First-principles data

- FeCo4Ga5 (No. 123): r2SCAN+rVV10 (remark: doubtful: it includes the strain energy of another functional's geometry) energy of formation -0.19 eV per atom
- LiSiNO (No. 59): MACE-MPA-0 (machine-learned potential) (remark: without LO-TO splitting) top optical phonon 824 cm⁻¹
- Fe2Co5Ni5 (No. 12), -1% (010) biaxial strain: DFT-PBEsol volume 10.4 Å³ per atom
- BaLuCuS2Te (No. 63): DFT-PBEsol hole mass (harmonic mean over directions) 0.379 m_e
- Cu3NbSe3Te (No. 160): DFT-PBEsol hole mass (harmonic mean over directions) 0.484 m_e, shear modulus (Hill average) 25.21 GPa, Young's modulus (Hill average) 62.43 GPa, elastic constant C11 68.94 GPa, elastic constant C12 20.32 GPa
- MnFe3PtNi3 (No. 8): DFT-HSE06 (remark: not the ground state) density of states within about 0.2 eV of the Fermi level 0.358 states/eV per atom, spin polarisation near the Fermi level -45.51 %, largest spin moment on one atom 3.869 μB
- In3AsSb2 (No. 8), uniaxial [010] strain of -0.8%: DFT-r2SCAN density of states within about 0.2 eV of the Fermi level 0.379 states/eV per atom
- Pt4Te3Se5 (No. 6): DFT-r2SCAN density of states within about 0.4 eV of the Fermi level 0.347 states/eV per atom
- NbW3SSe7 (P3m1), at 4.5 GPa: HSE06+D3(BJ) calculated band gap 0.00 eV
- FeNi2Ga (No. 123), pressurized to 7.5 GPa: rVV10 orbital moment of the most magnetic element 0.081 μB
- La4CoRh5Sn4 (No. 6): DFT-HSE06 (remark: doubtful: the average over energy may be far from the value at the Fermi level itself, and can even change the other way) density of states within about 0.4 eV of the Fermi level 0.509 states/eV per atom
- In2GaBSb4 (I-42m): PET-OMAD-S (machine-learned potential) lowest optical phonon at the zone centre (negative if imaginary) 52.10 cm⁻¹
- Sr2ZrO2Se2 (I4/mmm): DD-RSH-CAM+SOC calculated smallest direct gap 3.173 eV
- Rb4CuAu3O8 (Cm), at 2 GPa: DFT-HSE06 (remark: doubtful: two programs disagree under PBEsol) calculated smallest direct gap 2.464 eV
- Cd5MgS3Se3 (P3m1): DFT-PBEsol hole mass (harmonic mean over directions) 0.288 m_e
- Mn2Fe3Ge (No. 194): DFT (LDA) calculated band gap 0.00 eV
- Cd2CrAl3O8 (No. 166): PET-OMat-S (machine-learned potential) bulk modulus 170 GPa
- CaPdAuGa2 (I-4m2), at 2.5 GPa: DFT-PBEsol volume 18.6 Å³ per atom
- β-BeO, (001) biaxial strain, ε∥ = +1%, ε⊥ = 0: Tersoff (force field) energy relative to the unstrained cell 2.691 meV/atom, mean in-plane stress, positive in tension 4.934 GPa
- Y7Ni2TeSe (No. 44), uniaxial [001] strain of +0.5%: DFT-HSE06 calculated band gap 0.00 eV
- C19Cr2Fe3O19Sb2 (No. 2), uniaxial [010] strain of -3%: rev-vdW-DF2 (remark: doubtful) hole mass (harmonic mean over directions) 3.906 m_e
- K2SrPbGe2O7 (No. 143): LAK energy of formation -2.04 eV per atom
- GeSiO4 (No. 113), +0.8% (100) biaxial strain: HSE06@PBE calculated band gap 4.80 eV
- CaIn2O4 (I4/mmm): DFT-PBEsol mean electron mass 0.19 electron masses